Relaxed structures from a DFT study of these cases:
- Fe on Ga's site with added H near the interface of amorphous SiO2 on amorphous InGaZnO4
- Fe on Ga's site near the interface of amorphous SiO2 on amorphous InGaZnO4

They can include metastable forms and reference structures, such as a clean host or a free molecule. Learned potentials proposed many of the starting structures, and made any amorphous part.

A periodic cell (FeGa19In20O150Si35Zn20, charge +3), relaxed in r2SCAN:
245
Lattice="11 0 0 0 11 0 0 0 26.3236" pbc="T T T"
Si 9.296 10.077 0.137
O 4.716 10.254 0.138
O 7.609 9.961 0.243
O 6.727 1.884 0.368
O 9.76 0.54 0.514
O 1.564 7.458 0.516
Zn 8.84 2.147 0.566
O 4.661 3.727 0.558
Zn 0.452 5.788 0.588
Ga 6.258 0.161 0.727
O 2.157 2.502 0.752
O 2.046 10.393 0.818
In 5.408 5.775 0.88
O 9.541 6.003 1.01
O 6.635 7.451 1.15
O 10.005 9.027 1.185
In 8.613 7.567 1.885
Ga 0.925 8.745 1.862
Zn 3.021 3.878 1.96
In 1.844 0.998 2.186
O 9.087 3.218 2.165
O 1.071 4.739 2.217
O 6.024 10.853 2.509
Zn 4.574 9.431 2.628
O 4.306 5.427 2.663
O 2.705 8.48 2.829
Ga 10.709 3.623 2.882
O 10.989 7.488 3.088
O 6.028 2.889 3.206
O 0.707 10.27 3.153
O 3.465 10.97 3.331
O 0.494 2.056 3.422
Zn 7.864 2.471 3.397
O 3.165 2.589 3.472
Zn 3.679 7.021 3.711
O 8.169 8.585 3.667
Ga 5.556 4.563 3.779
Zn 7.387 10.321 3.831
O 7.018 5.679 3.907
Zn 0.829 5.922 3.875
In 4.989 1.263 3.985
Ga 2.224 9.848 4.145
O 8.544 0.86 4.232
O 5.133 8.287 4.224
O 10.361 4.53 4.537
In 10.62 0.622 4.686
Zn 6.839 7.47 4.821
In 9.976 8.175 4.769
O 2.425 6.176 4.956
Ga 2.502 2.231 5.157
In 8.411 4.975 5.34
O 6.163 10.976 5.277
O 1.715 0.588 5.452
O 4.78 4.655 5.462
O 7.281 3.229 5.669
O 2.657 9.04 5.707
O 10.574 9.835 5.763
O 4.216 1.933 5.935
O 8.597 6.981 5.852
Zn 5.017 9.403 5.912
O 0.207 6.992 6.129
In 7.832 1.24 6.332
O 1.814 3.581 6.313
Ga 3.141 4.984 6.264
O 10.017 1.858 6.372
Zn 10.792 3.646 6.357
Ga 1.926 7.533 6.484
Ga 5.631 3.548 6.721
O 6.208 8.023 6.864
In 1.983 10.485 7.272
O 9.369 4.822 7.369
O 3.198 6.462 7.42
Ga 10.014 6.646 7.522
O 8.141 10.526 7.485
Ga 4.479 1.02 7.648
O 6.109 1.914 7.648
Zn 9.991 9.835 7.595
O 4.239 10.191 7.553
O 6.426 4.95 7.821
O 3.92 3.921 7.875
Zn 5.278 6.659 7.936
Ga 7.504 8.825 7.904
O 1.576 8.582 8.152
O 2.698 1.283 8.27
O 9.209 8.127 8.303
Zn 10.254 1.64 8.375
Ga 2.3 3.074 8.383
O 0.267 10.981 8.468
O 8.425 2.325 8.612
Ga 7.913 4.131 8.627
O 0.47 3.228 8.776
O 0.422 6.138 8.793
In 2.341 7.01 9.414
Ga 6.745 1.632 9.471
O 4.467 7.641 9.484
O 4.991 0.788 9.647
O 6.848 9.181 9.606
Zn 4.763 4.131 9.729
Ga 10.86 4.689 9.728
In 4.767 9.677 9.718
Zn 0.785 9.605 9.932
O 8.948 5.037 9.984
O 6.542 3.419 10.132
O 3.026 3.104 10.231
O 2.702 10.079 10.469
O 3.628 5.603 10.587
O 6.609 6.385 10.63
In 2.966 1.111 10.676
In 8.238 9.894 10.923
O 10.228 10.424 10.853
O 7.453 0.834 10.992
O 1.362 8.015 11.088
Fe 8.054 5.841 11.271
Ga 4.863 6.888 11.302
O 0.665 4.936 11.385
O 9.673 2.548 11.52
Zn 2.551 4.323 11.642
O 9.001 7.135 11.74
Ga 10.529 0.944 11.892
O 4.81 8.731 11.909
O 1.297 1.509 12.055
In 7.603 2.648 12.072
O 3.792 0.408 12.492
O 7.913 4.772 12.47
In 0.337 6.87 12.481
In 2.775 9.229 12.596
Zn 10.699 3.765 12.65
O 5.624 2.527 12.874
O 7.622 9.435 12.856
O 4.669 6.283 13.07
Si 4.883 1.149 13.42
O 9.899 0.025 13.451
O 2.942 4.449 13.533
O 2.195 7.145 13.508
Ga 5.751 9.13 13.524
Zn 8.521 7.89 13.641
O 10.394 5.432 13.673
O 10.427 8.383 13.662
O 5.982 0.041 13.828
Si 3.304 6.043 13.897
O 1.352 10.246 13.851
Zn 7.924 0.128 13.985
In 1.808 1.441 14.149
O 8.247 2.054 14.084
O 10.92 2.573 14.145
Si 10.801 9.865 14.187
O 6.607 7.708 14.395
In 4.862 3.779 14.515
O 4.057 9.21 14.492
O 3.965 1.844 14.592
Si 9.537 2.489 15.009
O 6.4 4.985 14.972
Si 9.79 5.405 15.177
O 8.559 6.489 15.219
Si 6.887 6.441 15.391
O 3.621 5.858 15.512
O 9.198 3.968 15.563
O 10.317 9.95 15.738
O 1.672 1.73 16.128
Si 4.052 9.575 16.096
O 9.751 1.488 16.248
O 10.962 5.812 16.176
O 5.373 10.46 16.346
O 7.876 10.784 16.406
O 2.758 10.389 16.591
Si 9.491 10.965 16.7
O 4.377 3.752 16.773
O 6.539 6.877 16.903
Si 3.549 5.186 17.011
O 4.26 8.264 16.999
Si 6.488 0.176 17.224
O 6.184 1.784 17.201
Si 2.345 0.833 17.258
O 2.046 4.913 17.488
Si 0.535 5.517 17.647
Si 4.878 2.542 17.828
Si 5.294 7.344 17.832
O 3.675 1.494 17.942
O 4.389 6.013 18.105
O 9.861 10.698 18.228
O 0.582 6.973 18.332
O 1.307 0.628 18.472
O 10.596 4.501 18.474
O 6.527 10.633 18.741
O 5.908 8.085 19.137
Si 10.854 0.606 19.161
O 5.291 3.226 19.221
O 10.088 2.027 19.25
O 2.619 8.045 19.609
Si 10.355 3.53 19.754
Si 1.17 7.342 19.778
Si 5.934 9.579 19.831
O 4.385 9.896 20.188
O 3.13 3.992 20.418
Si 4.72 3.878 20.593
O 1.34 5.974 20.604
O 0.199 8.361 20.56
O 0.053 10.98 20.622
O 0.679 3.448 20.661
O 9.141 4.085 20.693
O 5.27 5.385 20.824
Si 3.358 8.827 20.826
Si 1.779 4.515 21.107
O 6.735 9.699 21.217
Si 0.616 9.689 21.405
O 2.224 9.65 21.636
O 4.096 7.688 21.733
O 5.065 2.971 21.88
Si 5.024 6.401 22.062
Si 8.86 3.945 22.283
O 6.491 6.927 22.441
O 7.595 2.995 22.549
O 1.923 4.623 22.704
Si 6.809 10.333 22.733
O 6.119 0.797 22.801
Si 6.145 2.394 22.935
O 8.924 8.003 22.86
O 10.934 9.689 22.851
O 10.207 3.417 23.003
O 8.559 5.38 23.043
O 8.402 10.571 23.003
Si 7.87 6.856 23.233
O 4.364 5.53 23.291
Si 9.465 9.436 23.425
O 6.16 9.375 23.845
Si 2.927 5.024 23.889
O 5.75 2.845 24.457
Si 10.599 3.416 24.575
O 2.362 6.318 24.703
O 0.755 2.322 24.842
O 2.987 3.678 24.814
O 7.593 6.909 24.845
O 9.632 9.431 25.024
O 2.828 9.064 25.078
O 3.003 0.9 25.175
O 10.917 4.906 25.192
O 9.156 3.145 25.315
Si 2.262 2.352 25.449
In 8.72 5.249 25.618
In 6.203 8.435 25.628
Si 2.755 7.544 25.689
Si 3.128 10.439 25.918
Si 5.943 3.191 26.028
O 4.315 7.256 26.157
O 6.877 4.527 26.252

A periodic cell (FeGa19In20O150Si35Zn20, charge +3), relaxed in r2SCAN:
245
Lattice="11 0 0 0 11 0 0 0 26.3236" pbc="T T T"
O 6.889 4.531 0.049
Si 9.317 10.066 0.12
O 4.714 10.251 0.126
O 7.626 9.947 0.19
O 6.715 1.875 0.417
O 9.762 0.525 0.538
Zn 8.839 2.128 0.542
Zn 0.439 5.774 0.549
O 1.538 7.453 0.517
O 4.639 3.741 0.587
Ga 6.27 0.133 0.712
O 2.144 2.484 0.718
O 2.063 10.378 0.814
In 5.382 5.79 0.923
O 9.531 6 0.987
O 6.59 7.485 1.173
O 9.992 9.008 1.188
Zn 3.015 3.842 1.94
In 8.587 7.556 1.85
Ga 0.92 8.71 1.866
O 9.069 3.215 2.132
In 1.884 0.982 2.168
O 1.069 4.714 2.18
O 6.046 10.784 2.494
Zn 4.587 9.36 2.612
O 4.282 5.405 2.697
Ga 10.698 3.6 2.833
O 2.708 8.431 2.836
O 0.006 7.445 3.096
O 0.721 10.226 3.132
O 5.996 2.847 3.171
O 0.469 2.019 3.349
Zn 7.841 2.453 3.344
O 3.496 10.907 3.326
O 3.142 2.517 3.439
O 8.162 8.501 3.674
Ga 5.524 4.505 3.791
Zn 0.863 5.868 3.833
Zn 3.651 6.981 3.763
Zn 7.42 10.259 3.797
O 6.992 5.621 3.933
In 5.022 1.193 3.968
Ga 2.237 9.811 4.138
O 8.535 0.834 4.173
O 5.122 8.24 4.239
O 10.356 4.484 4.501
In 10.612 0.563 4.565
Zn 6.828 7.406 4.811
In 9.973 8.089 4.767
O 2.389 6.13 5.01
Ga 2.527 2.15 5.149
In 8.388 4.897 5.337
O 6.226 10.903 5.279
O 1.697 0.513 5.402
O 4.735 4.572 5.465
O 7.25 3.146 5.608
O 2.623 8.994 5.715
O 10.434 9.818 5.699
O 4.239 1.832 5.893
O 8.63 6.913 5.896
Zn 5.043 9.345 5.905
Zn 10.793 3.478 6.248
O 0.205 7.071 6.222
In 7.832 1.183 6.283
O 1.794 3.483 6.276
Ga 3.1 4.892 6.294
O 10.023 1.664 6.379
Ga 1.95 7.499 6.553
Ga 5.629 3.482 6.715
O 6.172 7.945 6.88
O 9.429 4.618 7.257
In 2.017 10.445 7.255
O 3.194 6.384 7.457
Ga 10.026 6.399 7.462
Zn 9.956 10.253 7.453
Ga 4.505 0.906 7.628
O 6.121 1.803 7.587
O 4.296 10.074 7.569
O 8.076 10.368 7.601
O 6.475 4.91 7.721
O 3.916 3.847 7.875
Zn 5.237 6.538 7.904
Ga 7.447 8.685 7.949
O 2.754 1.199 8.181
O 1.708 8.592 8.258
Zn 10.32 1.713 8.477
O 8.451 2.259 8.516
Ga 2.334 2.94 8.469
O 8.664 7.292 8.493
O 0.326 10.985 8.479
Ga 7.905 4.086 8.673
O 0.415 6.098 8.784
O 0.526 3.224 8.872
Ga 6.823 1.479 9.35
In 2.342 6.934 9.464
O 4.531 7.54 9.535
O 5.103 0.605 9.636
Zn 4.75 4.037 9.787
Ga 10.746 4.691 9.754
O 7.154 8.727 9.842
In 4.775 9.552 9.796
O 6.551 3.313 9.933
O 8.9 5.121 9.927
Fe 8.079 6.885 10.122
Zn 1.018 9.724 10.052
O 3.109 2.997 10.236
O 3.561 5.521 10.647
O 6.652 6.22 10.68
O 7.622 0.689 10.814
O 2.94 10.189 10.834
O 10.454 10.577 10.869
O 1.463 8.032 11.11
In 8.518 9.848 11.097
In 3.403 1.19 11.175
O 9.116 7.576 11.217
O 9.637 2.62 11.368
O 0.447 4.981 11.448
Ga 4.879 6.697 11.388
Zn 2.243 4.146 11.541
In 7.527 2.573 11.817
Ga 10.659 1.159 11.889
O 1.382 1.79 11.996
O 4.862 8.496 12.047
O 5.429 2.159 12.122
In 0.406 6.874 12.498
Zn 9.904 4.129 12.591
O 7.711 4.424 12.723
In 2.803 9.038 12.778
O 7.689 9.453 12.974
O 4.746 5.718 13.107
O 9.911 0.133 13.346
O 3.523 0.986 13.333
O 2.359 6.901 13.396
O 2.559 4.221 13.451
O 10.382 8.447 13.497
Si 5.072 1.457 13.563
Ga 5.821 9.149 13.588
O 5.962 0.082 13.703
O 10.02 5.77 13.689
Zn 8.578 7.851 13.746
O 1.348 10.158 13.716
Si 3.274 5.632 13.9
Zn 7.911 0.175 13.995
In 1.847 2.219 14.039
O 10.743 2.855 13.981
O 8.166 2.084 14.063
In 6.169 4.284 14.116
Si 10.81 9.93 14.05
O 6.71 7.673 14.421
O 4.131 9.174 14.545
O 5.266 2.563 14.692
Si 9.456 2.602 14.948
Si 9.737 5.526 15.294
O 9.056 4.078 15.53
O 3.539 5.666 15.484
O 10.273 9.996 15.595
O 8.687 6.736 15.665
O 6.421 5.35 15.772
Si 7.021 6.803 15.787
O 2.064 2.155 16.008
O 9.822 1.558 16.122
O 0.104 5.667 16.104
Si 4.043 9.734 16.102
O 5.397 10.595 16.288
O 2.746 10.636 16.394
O 7.899 10.85 16.39
Si 9.523 0.033 16.598
O 4.465 3.761 17.044
Si 3.651 5.135 17.024
Si 2.463 1.08 17.125
O 6.573 7.617 17.083
O 4.116 8.539 17.174
Si 6.519 0.203 17.259
O 6.325 1.799 17.404
O 2.143 4.944 17.595
Si 0.634 5.514 17.633
Si 5.184 7.591 17.941
O 3.792 1.46 17.986
Si 4.986 2.554 17.963
O 4.471 6.154 17.98
O 9.94 10.776 18.114
O 1.267 0.945 18.195
O 0.627 7.006 18.262
O 10.618 4.558 18.459
O 6.494 10.53 18.727
Si 10.911 0.729 19.021
O 10.059 2.089 19.233
O 5.372 3.118 19.431
O 5.683 8.118 19.39
O 2.626 8.12 19.634
Si 10.341 3.592 19.735
Si 1.179 7.391 19.726
Si 5.86 9.652 19.938
O 0.242 0.04 20.427
O 3.118 4.001 20.404
O 4.336 10.025 20.362
O 0.172 8.404 20.483
O 1.347 6.024 20.562
O 0.652 3.508 20.661
Si 4.697 3.878 20.675
O 9.117 4.14 20.672
O 5.225 5.402 20.871
Si 3.33 8.873 20.896
Si 1.776 4.564 21.078
Si 0.588 9.742 21.314
O 6.73 9.812 21.279
O 2.157 9.627 21.712
O 4.046 7.715 21.799
O 4.95 3.046 22.038
Si 4.996 6.439 22.091
Si 8.821 3.978 22.256
O 6.471 6.974 22.447
O 7.535 3.05 22.515
O 1.931 4.68 22.678
O 10.793 9.847 22.695
Si 6.73 10.392 22.811
O 6.054 0.858 22.892
O 8.889 8.052 22.886
Si 6.104 2.456 22.994
O 10.157 3.42 22.978
O 8.542 5.411 23.041
Si 7.847 6.885 23.237
O 8.303 10.618 23.169
O 4.366 5.58 23.35
Si 9.426 9.495 23.426
Si 2.924 5.029 23.886
O 6.034 9.4 23.866
O 5.793 2.916 24.527
Si 10.568 3.406 24.543
O 2.33 6.291 24.739
O 0.732 2.32 24.808
O 2.976 3.662 24.784
O 7.563 6.913 24.854
O 9.736 9.455 25.011
O 2.982 0.883 25.146
O 2.818 9.047 25.072
O 10.881 4.894 25.169
O 9.126 3.132 25.293
Si 2.242 2.339 25.414
In 8.691 5.237 25.602
In 6.154 8.426 25.621
Si 2.733 7.534 25.694
Si 3.126 10.43 25.899
Si 5.949 3.205 26.102
O 4.288 7.251 26.182

A periodic cell (FeGa19In20O150Si35Zn20, charge +4, net moment 1 μB), relaxed in r2SCAN:
245
Lattice="11 0 0 0 11 0 0 0 26.3236" pbc="T T T"
Si 9.336 10.1 0.096
O 7.643 9.97 0.176
O 4.681 10.241 0.243
O 6.73 1.887 0.381
O 1.584 7.442 0.527
O 9.775 0.546 0.571
Zn 8.841 2.143 0.555
O 4.668 3.738 0.594
Zn 0.478 5.773 0.554
Ga 6.284 0.15 0.713
O 2.148 2.484 0.743
O 2.003 10.365 0.81
In 5.431 5.783 0.925
O 9.572 5.979 1.02
O 10.028 9.015 1.125
O 6.67 7.458 1.153
Ga 0.934 8.762 1.83
Zn 3.029 3.862 1.94
In 8.659 7.57 1.863
In 1.822 0.99 2.171
O 9.09 3.216 2.155
O 1.087 4.729 2.196
Zn 4.551 9.455 2.509
O 6.052 10.858 2.5
O 4.297 5.424 2.682
O 2.715 8.489 2.82
Ga 10.718 3.619 2.858
O 10.979 7.506 3.078
O 6.048 2.882 3.237
O 0.704 10.265 3.153
O 3.464 10.973 3.295
O 0.499 2.057 3.424
Zn 7.875 2.426 3.357
O 3.187 2.6 3.475
O 8.175 8.606 3.645
Zn 3.668 7.025 3.695
Ga 5.527 4.541 3.799
Zn 0.837 5.927 3.819
Zn 7.372 10.328 3.845
O 6.989 5.673 3.885
In 4.986 1.254 3.976
Ga 2.233 9.858 4.137
O 5.158 8.272 4.156
O 8.545 0.85 4.25
O 10.364 4.545 4.5
In 10.627 0.612 4.687
Zn 6.829 7.48 4.763
In 9.992 8.19 4.773
O 2.404 6.188 4.949
Ga 2.516 2.229 5.149
In 8.413 4.962 5.291
O 6.136 10.963 5.278
O 1.741 0.578 5.435
O 4.788 4.665 5.493
O 7.275 3.241 5.733
O 8.496 7.012 5.713
O 2.688 9.026 5.691
O 10.649 9.821 5.777
O 4.226 1.933 5.943
Zn 4.979 9.398 5.879
O 0.175 6.988 6.157
O 10.035 1.867 6.347
O 1.825 3.576 6.298
Zn 10.815 3.648 6.299
Ga 3.131 4.979 6.252
In 7.837 1.247 6.352
Ga 1.922 7.527 6.47
Ga 5.625 3.542 6.762
O 6.174 7.981 6.787
O 9.381 4.848 7.283
In 1.971 10.473 7.255
O 3.191 6.451 7.406
O 8.17 10.458 7.375
Ga 4.475 0.996 7.64
Ga 10.123 6.591 7.634
Zn 10.01 9.798 7.61
O 4.228 10.171 7.561
O 6.093 1.883 7.692
Ga 7.497 8.786 7.804
O 3.924 3.921 7.897
O 6.436 4.928 7.886
Zn 5.267 6.637 7.931
O 9.19 8.06 8.244
O 1.577 8.56 8.16
O 2.714 1.26 8.287
Zn 10.282 1.619 8.329
Ga 2.325 3.053 8.403
O 0.286 10.961 8.464
O 8.425 2.277 8.569
Ga 7.993 4.103 8.566
O 0.495 3.182 8.755
O 0.48 6.055 8.843
In 2.356 6.973 9.412
Ga 6.74 1.61 9.506
O 4.445 7.607 9.483
O 6.799 9.154 9.485
O 4.984 0.745 9.725
In 4.73 9.64 9.699
Zn 4.776 4.119 9.756
Ga 10.891 4.586 9.77
O 9.042 4.928 9.931
Zn 0.806 9.584 9.948
O 6.535 3.383 10.177
O 3.038 3.09 10.258
O 3.619 5.582 10.63
O 2.718 10.065 10.604
In 2.971 1.096 10.692
O 10.127 10.304 10.742
O 6.532 6.45 10.794
In 8.147 9.796 10.854
O 7.498 0.808 11.013
O 1.368 7.954 11.104
Fe 8.03 5.816 11.199
O 0.687 4.856 11.423
Ga 4.805 6.872 11.362
O 9.601 2.545 11.512
Ga 10.357 0.875 11.69
Zn 2.585 4.293 11.696
O 9.032 7.068 11.698
O 1.121 1.409 11.814
O 4.742 8.724 11.93
In 7.549 2.7 12.072
In 0.275 6.786 12.444
O 7.817 4.807 12.478
Zn 10.642 3.712 12.65
In 2.694 9.047 12.63
O 3.516 0.822 12.807
O 7.565 9.365 12.796
O 5.592 2.595 12.958
O 4.609 6.323 13.154
O 9.874 10.988 13.346
Ga 5.723 9.088 13.521
Si 4.881 1.243 13.581
O 2.968 4.401 13.595
O 2.107 7.072 13.564
Zn 8.474 7.818 13.596
O 10.367 8.324 13.593
O 5.917 0.02 13.662
O 10.343 5.372 13.674
Zn 7.883 0.119 13.758
In 1.644 1.29 13.848
O 1.287 10.158 13.826
Si 3.253 6.008 13.968
O 8.233 2.011 14.069
Si 10.712 9.804 14.114
O 10.934 2.523 14.158
O 6.623 7.731 14.458
O 4.043 9.209 14.504
In 4.919 3.874 14.621
O 4.396 1.863 15.027
Si 9.519 2.44 14.997
O 6.44 5.035 15.106
Si 9.782 5.367 15.194
O 8.591 6.493 15.282
Si 6.926 6.494 15.487
O 9.195 3.917 15.56
O 3.592 5.851 15.579
O 2.273 1.878 15.746
O 10.229 9.891 15.66
Si 4.09 9.598 16.1
O 9.8 1.426 16.208
O 10.99 5.746 16.168
O 5.394 10.514 16.33
O 7.873 10.764 16.517
O 2.784 10.44 16.567
Si 9.484 10.913 16.68
O 4.427 3.814 16.891
O 6.567 6.957 16.986
O 4.28 8.322 17.045
Si 2.52 0.942 17.114
Si 3.55 5.212 17.098
Si 6.49 0.194 17.282
O 6.258 1.814 17.294
O 2.049 4.901 17.556
Si 0.531 5.508 17.662
Si 4.961 2.591 17.895
Si 5.3 7.394 17.897
O 1.191 1.046 17.984
O 3.745 1.53 17.975
O 4.379 6.078 18.165
O 9.982 10.677 18.181
O 0.573 6.972 18.328
O 10.581 4.496 18.479
O 6.438 10.651 18.797
Si 10.954 0.705 18.988
O 5.88 8.109 19.223
O 10.075 2.026 19.273
O 5.328 3.236 19.313
O 2.593 8.02 19.666
Si 10.355 3.536 19.769
Si 1.117 7.361 19.791
Si 5.873 9.605 19.904
O 0.516 0.044 20.329
O 4.32 9.891 20.265
O 3.144 4.144 20.395
O 0.15 8.435 20.507
Si 4.719 3.932 20.643
O 0.702 3.46 20.651
O 9.135 4.085 20.695
O 1.219 6.009 20.659
O 5.359 5.398 20.892
Si 3.334 8.778 20.899
Si 1.766 4.565 21.111
O 6.679 9.733 21.286
Si 0.651 9.764 21.306
O 4.106 7.653 21.782
O 2.195 9.539 21.757
O 4.97 3.014 21.944
Si 5.071 6.406 22.126
Si 8.837 3.964 22.282
O 7.532 3.064 22.549
O 6.515 6.985 22.523
O 10.78 9.987 22.623
O 1.953 4.632 22.707
O 6.033 0.846 22.818
Si 6.702 10.375 22.797
O 8.956 8.083 22.859
Si 6.091 2.441 22.959
O 10.175 3.396 22.994
O 8.601 5.423 23.024
O 8.276 10.627 23.118
Si 7.936 6.903 23.241
O 4.404 5.523 23.344
Si 9.444 9.555 23.381
Si 2.955 5.004 23.903
O 6.015 9.437 23.907
O 5.736 2.873 24.492
Si 10.596 3.4 24.558
O 2.384 6.287 24.735
O 0.753 2.306 24.823
O 2.996 3.649 24.815
O 7.691 6.953 24.862
O 9.762 9.551 24.964
O 2.847 9.041 25.09
O 3.001 0.871 25.186
O 10.92 4.89 25.173
O 9.155 3.14 25.31
Si 2.257 2.328 25.439
In 8.735 5.243 25.628
In 6.228 8.408 25.622
Si 2.78 7.522 25.705
Si 3.118 10.416 25.933
Si 5.945 3.203 26.057
O 4.339 7.249 26.185
O 6.885 4.539 26.273

A periodic cell (FeGa19In20O150Si35Zn20, charge +4, net moment 1 μB), relaxed in r2SCAN:
245
Lattice="11 0 0 0 11 0 0 0 26.3236" pbc="T T T"
Si 9.317 10.077 0.085
O 7.633 9.967 0.16
O 4.73 10.245 0.162
O 6.747 1.884 0.428
O 9.754 0.544 0.525
O 1.557 7.454 0.525
Zn 8.834 2.15 0.629
O 4.675 3.745 0.603
Zn 0.464 5.779 0.573
Ga 6.288 0.144 0.728
O 2.173 2.492 0.733
O 2.065 10.382 0.818
In 5.425 5.793 0.918
O 9.55 5.99 0.976
O 6.654 7.473 1.166
O 10.007 9.034 1.155
In 8.646 7.56 1.885
Ga 0.948 8.738 1.867
Zn 3.041 3.86 1.951
In 1.899 0.991 2.181
O 9.072 3.185 2.229
O 1.074 4.722 2.198
O 6.074 10.8 2.509
Zn 4.594 9.389 2.608
O 4.316 5.422 2.688
O 2.703 8.452 2.842
Ga 10.721 3.607 2.884
O 10.966 7.471 3.078
O 0.738 10.255 3.138
O 6.031 2.86 3.197
O 3.508 10.928 3.325
O 0.501 2.029 3.39
Zn 7.863 2.45 3.501
O 3.177 2.543 3.453
Zn 3.675 7.003 3.742
O 8.183 8.511 3.703
Ga 5.553 4.527 3.786
Zn 0.843 5.908 3.846
Zn 7.405 10.254 3.849
In 5.034 1.211 3.978
O 7.024 5.642 3.956
O 8.558 0.794 4.249
O 5.14 8.264 4.22
Ga 2.249 9.832 4.157
O 10.366 4.508 4.53
In 10.648 0.57 4.623
Zn 6.828 7.423 4.844
In 9.982 8.117 4.801
O 2.408 6.149 4.97
Ga 2.554 2.18 5.154
O 6.194 10.917 5.297
O 1.761 0.536 5.425
In 8.398 4.926 5.369
O 4.771 4.599 5.459
O 7.289 3.125 5.638
O 2.697 8.996 5.714
O 10.667 9.785 5.727
O 4.269 1.883 5.931
Zn 5.017 9.344 5.92
O 8.636 6.951 5.963
O 0.21 7.007 6.187
O 1.833 3.511 6.292
Zn 10.816 3.522 6.29
Ga 3.129 4.934 6.255
In 7.857 1.159 6.373
O 10.059 1.708 6.386
Ga 1.938 7.51 6.526
Ga 5.623 3.463 6.706
O 6.168 7.929 6.862
O 9.411 4.646 7.275
In 2.042 10.442 7.264
O 3.193 6.397 7.431
O 8.185 10.253 7.382
Ga 9.999 6.47 7.495
Zn 10.04 10.12 7.479
O 4.296 10.12 7.591
Ga 4.506 0.946 7.666
O 6.129 1.808 7.668
O 6.486 4.878 7.743
O 3.951 3.873 7.864
Zn 5.229 6.554 7.915
Ga 7.453 8.668 7.951
O 1.653 8.566 8.201
O 2.753 1.221 8.259
Zn 10.335 1.655 8.44
Ga 2.346 3.003 8.398
O 8.442 2.168 8.543
O 0.363 10.969 8.482
Ga 7.938 4.003 8.597
O 8.772 7.432 8.644
O 0.528 3.195 8.785
O 0.415 6.083 8.759
In 2.339 6.947 9.436
Ga 6.75 1.519 9.498
O 4.507 7.554 9.515
O 5.019 0.695 9.744
Zn 4.782 4.081 9.743
Ga 10.799 4.636 9.703
O 6.89 9.127 9.672
In 4.773 9.581 9.78
O 8.942 4.939 9.902
O 6.571 3.348 10.016
Zn 0.882 9.635 10.011
O 3.089 3.05 10.209
Fe 8.155 6.65 10.254
O 3.608 5.545 10.598
O 2.826 10.087 10.719
O 10.259 10.475 10.776
In 3.052 1.11 10.852
O 6.612 6.168 10.91
O 7.575 0.85 11.01
In 8.3 9.866 11.039
O 1.396 7.996 11.086
O 0.586 5.014 11.339
O 9.765 2.653 11.403
Ga 4.877 6.743 11.375
Zn 2.422 4.273 11.534
O 8.932 7.593 11.464
Ga 10.531 0.999 11.811
O 1.245 1.645 11.922
In 7.751 2.837 11.854
O 4.776 8.529 12.044
In 0.293 6.899 12.454
O 5.7 2.65 12.561
Zn 10.618 3.911 12.642
In 2.724 9.006 12.738
O 7.571 4.79 12.752
O 3.573 1.081 12.948
O 7.56 9.505 12.953
O 4.556 5.75 13.109
O 9.86 0.102 13.347
Si 5.024 1.482 13.517
O 2.425 4.204 13.458
O 2.212 6.918 13.452
Zn 8.455 7.836 13.532
O 10.171 5.579 13.632
O 10.335 8.424 13.562
Ga 5.748 9.172 13.585
O 5.9 0.158 13.701
O 1.307 10.197 13.693
Zn 7.873 0.257 13.899
In 1.861 2.013 13.936
Si 3.106 5.638 13.934
O 8.197 2.189 13.997
In 5.887 4.34 14.016
O 10.853 2.719 14.135
Si 10.767 9.917 14.068
O 6.602 7.66 14.377
O 4.06 9.223 14.517
O 4.916 2.572 14.736
Si 9.457 2.6 14.977
Si 9.767 5.513 15.218
O 8.661 6.706 15.436
O 9.095 4.08 15.526
O 3.474 5.607 15.499
O 10.297 10.027 15.624
O 6.418 5.274 15.673
Si 7.009 6.745 15.68
O 2.344 2.014 15.866
O 0.071 5.711 16.12
Si 4.023 9.665 16.11
O 9.708 1.556 16.169
O 5.355 10.563 16.287
O 7.864 10.797 16.392
O 2.713 10.504 16.514
Si 9.479 0.014 16.615
Si 3.603 5.087 17.045
Si 2.493 1.009 17.118
O 4.425 3.707 17.055
O 6.625 7.467 17.056
O 4.172 8.417 17.101
Si 6.494 0.164 17.248
O 6.282 1.765 17.374
O 2.095 4.906 17.612
Si 0.593 5.513 17.642
Si 5.233 7.495 17.908
O 1.182 1.064 18.045
O 3.772 1.406 18.04
Si 4.961 2.51 17.986
O 4.47 6.08 17.986
O 9.911 10.779 18.135
O 0.612 6.996 18.282
O 10.583 4.555 18.475
O 6.483 10.509 18.722
Si 10.909 0.753 18.984
O 10.042 2.087 19.276
O 5.712 8.074 19.345
O 5.359 3.089 19.441
O 2.624 8.091 19.635
Si 1.165 7.387 19.739
Si 10.33 3.595 19.759
Si 5.861 9.602 19.912
O 0.382 0.054 20.345
O 4.34 9.98 20.335
O 3.118 4.031 20.406
O 0.169 8.424 20.477
O 1.321 6.036 20.606
O 0.647 3.518 20.68
Si 4.693 3.872 20.68
O 9.112 4.143 20.71
O 5.261 5.38 20.875
Si 3.336 8.839 20.893
Si 1.772 4.574 21.094
Si 0.621 9.765 21.28
O 6.72 9.762 21.267
O 2.173 9.594 21.724
O 4.072 7.691 21.79
O 4.931 3.041 22.047
Si 5.028 6.423 22.088
Si 8.814 3.969 22.286
O 6.505 6.963 22.438
O 7.519 3.059 22.553
O 10.778 9.929 22.63
O 1.948 4.67 22.698
O 6.04 0.843 22.844
Si 6.713 10.376 22.783
O 8.93 8.057 22.864
Si 6.084 2.437 22.992
O 10.137 3.38 23.017
O 8.568 5.407 23.09
O 8.284 10.614 23.144
Si 7.879 6.901 23.23
O 4.396 5.575 23.355
Si 9.439 9.52 23.383
Si 2.955 5.025 23.893
O 6.029 9.397 23.861
O 5.773 2.857 24.537
Si 10.611 3.387 24.558
O 0.78 2.316 24.813
O 3.012 3.664 24.801
O 2.359 6.283 24.755
O 7.598 6.956 24.846
O 9.756 9.503 24.97
O 2.843 9.046 25.087
O 3.023 0.883 25.169
O 10.91 4.899 25.157
Si 2.288 2.339 25.43
O 9.212 3.149 25.398
In 8.704 5.269 25.576
In 6.175 8.434 25.629
Si 2.76 7.531 25.706
Si 3.146 10.426 25.915
Si 5.964 3.198 26.096
O 4.316 7.255 26.196
O 6.908 4.532 26.315
